Calculated properties

SrIr2Ge2 (I4/mmm) by HSE06 with spin–orbit coupling -> thermopower S (undoped, a direction, 300 K) -1 uV/K, thermopower S (undoped, a direction, 600 K) -2 uV/K, thermopower S (undoped, a direction, 900 K) -3 uV/K, thermopower S (undoped, c direction, 300 K) 0 uV/K, thermopower S (undoped, c direction, 600 K) 0 uV/K, thermopower S (undoped, c direction, 900 K) -1 uV/K
ordered BaTe0.75Se0.25 (Cmmm) by r2SCAN+rVV10 -> Se rms displacement from equilibrium along a, ⟨u_a²⟩^(1/2), at 298 K 0.116 angstrom, rms vibrational amplitude of Se in the b direction at 298 K 0.117 angstrom, root-mean-square displacement of selenium along the c axis at 298 K 0.115 angstrom
FGe4Na5Nd4O16 (I-4) by DFT (r2SCAN) -> ordinary refractive index 1.776, refractive index nc (E ∥ c) 1.803
B2C6Ca (Fmm2), T = 600 K by DFT (r2SCAN) -> κL along a in a single 100 nm grain 55 W/(m·K), intragranular κ_lat along the b axis (grain size 100 nm) 3.5 W/(m·K), single-grain lattice thermal conductivity κl (c axis, 100 nm grain) 48 W/(m·K)